{"formula": "WMo5Nb2", "sg": "I4/mmm, #139", "xc": "LAK", "remark": "doubtful: it includes the strain energy of another functional's geometry", "NbW3–NbMo3 mixing energy (P4/mmm endmembers as reference) [meV/atom]": -10.76}